Simulation summary

SiClCH3(a) → CH3(a) + SiCl(a), Ti5Si3(0001), Si/Ti termination | RPBE//rev-vdW-DF2 (remark: not checked against measurements; the program warned about an electronic state) | reaction energy for separately adsorbed reactants and products 0.03 eV
ordered Mg0.5Zn0.5O (Pmc2_1), bismuth substitutional on zinc, alloy with ordered site occupancies | r2SCAN with HSE06 band edges (remark: an unsure finite-size correction) | zero-phonon line energy E_ZPL for capture of an electron by the defect with charge +2 3.13 eV | Franck–Condon shift for electron capture at charge +2 0.74 eV | mean phonon energy E_ph for capture of an electron by the +2 charge state 70 meV | Huang–Rhys factor (lower bound) for electron capture in the +2 charge state 10.5 | classical activation energy for non-radiative electron capture by a centre of charge +2 1.94 eV | spectral width of the emission at T = 300 K (e⁻ capture, initial q = +2) 0.57 eV
Cu (Fm-3m), Bi solute atom at the (111) surface, unreconstructed (332) vicinal face, close-packed B ledges with triangular microfacets, 11.7 Å terraces, Bi(ad) in an hcp hollow on the terrace, one per 7.6 Å of ledge | GGA-PBEsol (remark: converged only to about 0.04 eV) | ΔΦ relative to the clean surface -0.18 eV
gas-phase silylation Rh(Me-amd)(CO)2 + Si2H6 → Rh(SiH3)(CO)2 + SiH3N(C(CH3)(NCH3))(CH3), Me-amd: N,N'-dimethylacetamidinate | transition-state theory with Eckart tunneling on PW6B95-D3(BJ)//ωB97X-D3(BJ) (remark: not checked against measurements; another path may be far faster) | log₁₀ of the second-order rate constant (cm³ molecule⁻¹ s⁻¹) in the infinite-pressure limit at 100 °C -21.0 | log₁₀ of the second-order rate constant (cm³ molecule⁻¹ s⁻¹) in the infinite-pressure limit at 200 °C -19.7 | log₁₀ of the second-order rate constant (cm³ molecule⁻¹ s⁻¹) in the infinite-pressure limit at 300 °C -18.9 | log₁₀ of the second-order rate constant (cm³ molecule⁻¹ s⁻¹) in the infinite-pressure limit at 400 °C -18.3
aqueous [Y(C2H7O7P2)(H2O)6]²⁺, square antiprismatic, singlet, ligand bound by 2 phosphoryl O, protonated at alcohol O and phosphoryl O ×3; ligand, in any protonation state: 1-hydroxyethane-1,1-diphosphonate | ωB97M-V/SMD//B3LYP-D4 with no outer waters | q_IAO(Y) 1.43 e | IAO-based charge of coordinated 1-hydroxyethane-1,1-diphosphonate -0.39 e | IAO group charge averaged over the water ligands 0.16 e | maximum hydrogen IAO charge 0.452 e
added carbon atom in amorphous W2N, average over simulation cells, without tunneling correction | r2SCAN + harmonic transition-state theory (remark: not checked against measurements; the glass itself settled at a site, which makes this unsure; a most stable site has a host atom moved to another place, and a lower one may have been missed; for H in metallic glasses such barriers are mostly above the measured ones; a learned potential made the glass; may be off by several orders of magnitude) | log10 diff. coeff. (m²/s) at 25 °C -57.3 | log10 diff. coeff. (m²/s) at 100 °C -47.1 | log10 diff. coeff. (m²/s) at 400 °C -29.0
bulk CdTe (F-43m) in which 1.56% of the cadmium sites are occupied by indium (impurity density 2.3×10²⁰ cm⁻³), non-SOC calculation, ordered array of charge-neutral dopants, undoped r2SCAN+rVV10 cell parameters | r²SCAN (remark: not checked against measurements) | Fermi level position above the conduction band edge of the undoped host in the rigid-band approximation (RBA) at the same electron count 0.777 eV | rigid-band DOS at E_F of the host at the same n-type carrier concentration 7.1e+20 per eV per cm³
wet-etch step in which aqueous OH⁻ breaks the Ge-Si bond of the SiGe cluster model GeH2(SiH3)-SiH3, 2 additional explicit water molecules, 1 M etchant, direct pathway without adduct formation | PBE0-D3(BJ)/SMD//B3LYP-D4 (remark: this method missed its lab check; ωB97M-V's barriers for Ge and SiGe are far above those from measured etch rates) | Gibbs free energy barrier at 25 °C (largest rise from the reactants or any preceding minimum) 102.8 kJ/mol | log10 of the reaction rate per bond in 1/s from the Eyring equation at 25 °C with 1 M etchant -5.2
gas-phase dissociative electron attachment e⁻ + LaPhCl2 → LaCl2⁻ + Ph | PBE0-D3(BJ)//ωB97X-D3(BJ) (remark: not checked against measurements) | thermochemical threshold E_th(0 K) 2.14 eV
Cl loss from adsorbed cyclo[C(CH3)(SiCl2)CHCHCHCH] to give adsorbed cyclo[C(CH3)(SiCl)CHCHCHCH] and adsorbed Cl on Sc/Si-terminated ScSi(010) (axes ordered c < a < b) | harmonic transition-state theory on rev-vdW-DF2 (remark: this method missed its lab check on barriers; the saddle is mainly another motion than the bond's breaking; further bonds break past the saddle) | log10 k_fwd (s⁻¹) at 200 °C 11.4 | log10 k_fwd (s⁻¹) at 300 °C 11.7 | log10 k_fwd (s⁻¹) at 400 °C 11.8
VSi2 (P6_222), pair made of carbon at an interstitial site and a vanadium-site vacancy, in a hole beside the vacant site | r²SCAN (remark: not checked against measurements) | formation energy relative to that of off-center C on V's site -0.94 eV | defect formation energy relative to the lowest-energy C site at the V-rich limit where a native defect becomes spontaneous 2.86 eV | defect formation energy relative to the lowest-energy C site at the Si-rich limit where a native defect becomes spontaneous 0.00 eV | formation energy relative to the most stable C site, at the midpoint of the chemical potential range 0.84 eV
MoO2Cl2 + CH3SH → MoO2(CH3S)Cl + HCl (gas-phase protonolysis) | ωB97M-V//ωB97X-D3(BJ) (remark: this method missed its lab check on transition metals' reaction enthalpies) | reaction enthalpy ΔH_r (298 K) 21.0 kJ/mol | Gibbs free energy change for the reaction at 100 °C and 1 bar 25.0 kJ/mol | Gibbs free energy change for the reaction at 200 °C and 1 bar 26.5 kJ/mol | Gibbs free energy change for the reaction at 300 °C and 1 bar 27.8 kJ/mol | Gibbs free energy change for the reaction at 400 °C and 1 bar 29.2 kJ/mol
hexagonal La2O3 (P-3m1), pair made of an aluminum substitutional on lanthanum and an oxygen self-interstitial, charge +1, spin 1/2, about C1 symmetry, nucleus: La with 8 O at 2.31 to 2.97 Å, 2.97 Å from the atom with the most spin | HSE (remark: the isotropic part lacks core polarization) | ¹³⁹La A-tensor principal component (smallest in magnitude) -8.97 MHz | intermediate-magnitude principal value of the ¹³⁹La hyperfine tensor -11.6 MHz | lanthanum-139 principal hyperfine constant A_zz (largest in magnitude) -15.8 MHz
an extra Li atom in amorphous HfO2, charge +1, mean over cells | r²SCAN (remark: a learned potential made the glass) | Bader charge of Li at the transition state of migration 0.89 e | transition-state total magnetic moment for migration 0.0 μ_B | d_min(Li–X), X = any atom, migration saddle point 1.84 Å | host strain energy at the saddle point of the hop 1.29 eV
W(110) with half a monolayer of O adsorbed at three-fold hollows in a (2×1) pattern, O atom (in OH; bonded to H, and to 3 W of the surface) of the adsorbed product of the step H2O → OH* + H* (H2O dissociates at a bond to H), coverage = 0.88/nm2 | RPBE ΔSCF on r2SCAN+rVV10 geometries (remark: not checked against measurements; the product may have lower forms) | work-function-corrected O 1s binding energy shift vs. O with 2 bonded H neighbours in H2O vapour (Φ of the adsorbate-free surface added) -2.60 eV
H in place of one Ni atom 0.7 Å below the Ni-terminated δ-Ni2Si(100) surface, axes b < a < c, H sits at the side of the vacancy, whose formation is included | BEEF-vdW on rescaled rev-vdW-DF2 geometries (remark: the same calculation in rev-vdW-DF2 missed its lab check on pure metals) | energy of the impurity at this site relative to the same kind of site 3.8 Å deep (negative means more stable here) -1.23 eV
beta-Ga2O3 (C2/m), pair made of a calcium substitutional on gallium and an oxygen-site vacancy, O site: 3-fold Ga coordination, mean distance 1.91 Å, Ga site: 6-fold O coordination, mean distance 2.00 Å, net moment 0 μB (q = +1) and 1 μB (q = 0) | DD-r2SCAN (remark: one charge is never the lowest (negative U); the host also self-traps holes; such values missed their lab check) | vertical PL energy, valence band hole captured by the defect at q = 0 2.02 eV
TiAlN2 (I4_1/amd), magnesium substitutional on aluminum, alloy with ordered site occupancies | PBEsol on r2SCAN geometries (remark: not checked against measurements) | Mg impurity formation energy, referenced to bulk Mg and bulk Al -0.03 eV
c-Si, pair made of a substitutional gold dopant and iron at an interstitial site, ground-state configuration in each charge state | r²SCAN (remark: the spin is unsure) | Ω_rel at q = 0 6.0 Å^3 | (dE_f/dε_∥)_min over orientations, (001) biaxial strain, tension positive, q = 0 -148 meV/% | maximum dE_f/dε over defect orientations for biaxial tensile strain in the (001) plane, charge state 0 5 meV/% | dE_f/dε for uniaxial stress ∥ [110] (ε > 0 in tension, q = 0, min. over orientations) -75 meV/% | maximum ∂E_form/∂ε over orientations, uniaxial tension along [110] with lateral relaxation, charge state 0 23 meV/%
alpha-cristobalite SiO2 (101) surface carrying 4.9 × 10¹⁴ single silanols/cm², band of the Si-O stretch of OH bonded to Ru and Si (one mode per cell) at the reacting site after the step O-Ru(C5H5)* + H2O → O-Ru(OH)* + CpH (earlier: RuCp2 binds at O-H and loses Cp as CpH), 1.6 nm² surface cell | r2SCAN+rVV10 (remark: such values missed their lab check in r2SCAN+rVV10; the product may have lower forms) | harmonic normal-mode frequency 843 cm-1 | harmonic freq. (deuterated, H → D) 853 cm-1
zinc-blende AlP (F-43m), interstitial Mn | r2SCAN with HSE06 band edges (remark: a lower state may be missing) | zero-phonon line (ZPL) for hole capture at q = +1 1.40 eV | d_FC (hole capture, initial charge state +1) 0.22 eV | ⟨ħω⟩ (h⁺ capture, initial q = +1) 44 meV | Huang–Rhys factor (lower bound) for hole capture in the +1 charge state 5.0 | classical barrier for nonradiative hole capture in charge state +1 1.56 eV | photoluminescence linewidth at 300 K for recombination of a valence-band hole with the defect in charge state +1 0.28 eV
HfZrO4 (Pc), N on O's site, on the O site with 2 Hf + 1 Zr neighbours at a mean 2.11 Å, net spin 1 μB at charge 0 and 0 μB at charge -1, in a metastable form at charge -1 | r²SCAN (remark: one charge is never the lowest (negative U); such energies were too low in their lab check) | vertical photoluminescence energy for electron capture at charge 0 1.79 eV | optical ionization energy (vertical) for electron detrapping from charge -1 4.02 eV
O vacancy near the interface in HfO2/SiO2/Si(001), 0.9 Å into the amorphous HfO2 from interface 3, the second SiO2/HfO2 interface, bonded to 2 hafnium and 1 silicon atoms | TASK (remark: one site in one model; includes a wider rearrangement of the stack; its rebonding leaves an atom further out short of a bond; not converged with the cell's size; a lower structure may be missing; the same calculation in HSE06 missed its lab check) | defect effective U parameter centered on charge state +1 -2.18 eV
rupture of the Si–N linkage of Si(NH2)(OH)2-N(SiH3)2, a molecular model of silicon nitride, by F⁻ together with NH4⁺ in aqueous medium, with 3 extra water molecules treated explicitly, 1 mol L⁻¹ preassembled etchant, via an associative pathway | B3LYP-D4/C-PCM (remark: this method missed its lab check; ωB97M-V's Si-N barriers are far below those from measured etch rates) | free energy difference at 25 °C between the two points that fix the ωB97M-V barrier (upper minus lower) 52.4 kJ/mol
otherwise bare anatase TiO2(001) slab carrying 10.9 adsorbed HF per nm², 1.28 nm² supercell | r2SCAN+rVV10 (remark: a rebuilt layer, which a real surface needn't reach; from a provisional projection; the starting surface has a lower form) | mean F-Ti ICOHP for added F bonded to 1 Ti -5.41 eV | mean F-Ti bond order (ICOBI) for added F bonded to 1 Ti 0.76
pristine (001) facet of monoclinic-phase WO3, ordered monolayer of the carboxylic acid C12H25NO2 (R-COOH → RCOO* + H*, R = 11-aminoundecyl, H* on a surface anion), surface density 3.69 molecules per nm², 2 in each cell | BEEF-vdW on rev-vdW-DF2 geometries (remark: not checked against measurements; protons moved, so the layer isn't quite the equation's product) | energy of reaction per attached molecule starting from the unfunctionalised substrate and the gas (negative if downhill) -1.68 eV
solid Fe(C8H12ISi)2 (C8H12ISi has SMILES C[Si](C)(C)[c-]1ccc(I)c1), 4 formula units per primitive cell of the P21/c molecular crystal | rev-vdW-DF2 (remark: this method missed its lab check on differences between like compounds; this functional's sublimation energies depend on the pseudopotentials) | sublimation energy excluding zero-point and thermal contributions 129.0 kJ/mol | ΔH_subl at 298 K (est., static energy less 2RT) 124.1 kJ/mol | intermolecular cohesive energy (molecules fixed in their crystal conformation) 132.6 kJ/mol | energy change on relaxing an isolated molecule from its crystal geometry -3.6 kJ/mol
an O vacancy holding one H in amorphous In-Ga-Zn oxide (In:Ga:Zn = 3:2:1), mean over sites | HISS + transition-state theory with r2SCAN prefactors (remark: a learned potential made the glass; not checked against measurements; in r2SCAN it would probably ionise first at some sites) | order of magnitude (log10) of the per-second rate of the lowest-barrier hop from H on metal to hydroxyl at 100 °C, charge +1 -4.6 | order of magnitude (log10) of the per-second rate of the lowest-barrier hop from H on metal to hydroxyl at 250 °C, charge +1 0.4 | order of magnitude (log10) of the per-second rate of the lowest-barrier hop from H on metal to hydroxyl at 400 °C, charge +1 3.3
Nb at the coincidence-site interface formed by Ru(0001) and WC-structure TaN(0001) with Ta termination, 1 solute per 1.01 nm², 16:13 surface unit cell match, twist angle 13.9°, TaN strain 2.2% and 2.2% | GGA-PBEsol (remark: not checked against measurements; an idealized interface, with no sites tried inside the TaN) | solute binding energy at the most stable site relative to a substitutional site in bulk Ru, negative if bound -0.21 eV
AlHCl2 on the Al-terminated (110) surface of D0₂₃ ZrAl3 | rev-vdW-DF2 | shortest aluminum-aluminum bond from adsorbate to surface 2.63 Å | shortest interfacial Al–Zr bond, adsorbate Al to surface Zr 2.79 Å | shortest interfacial Cl–Al bond, adsorbate Cl to surface Al 2.59 Å | shortest interfacial H–Al bond, adsorbate H to surface Al 1.74 Å | r_max(Al–Cl), adsorbate-internal bonds 2.26 Å | length of the Al–H bond in the adsorbed state 1.80 Å
decomposition of surface-bound SiH3Cl to surface-bound SiH3 and Cl on Si-terminated CoSi2(111) bearing an Cl precoverage of 9.9 per nm², supercell area of 1.12 nm² | harmonic transition-state theory on rev-vdW-DF2 (remark: this method missed its lab check on clean surfaces' barriers; the layer has a lower arrangement that the search missed; the saddle has no imaginary mode on a rigid slab; the layer rearranges into a higher form than its reference, and a lower one may exist; may include a further rebuilding of the surface; DFT didn't follow the whole path) | base-10 logarithm of the reaction probability per incident gas molecule at 300 °C, if not blocked by the layer -34.8
bare amorphous Al2O3, surface Al atom (bonded to 3 O, and to C of the adsorbate; 0.2 Å below the adsorbate-free surface's top heavy atom) beside reacted GaMe3 (split into C2H6Ga (on O) and CH3 (on Al)), coverage 0.90 per nm² | r2SCAN ΔSCF on r2SCAN+rVV10 geometries (remark: its lab check passed, but had no case like this; one small patch, and a learned potential made the glass; other products may be lower) | Al 2p3/2 BE shift from the substrate signal -1.01 eV | ΔBE_initial(Al 2p3/2) vs. substrate peak -1.13 eV | final-state component of the Al 2p3/2 CLS (referenced to the substrate line) 0.12 eV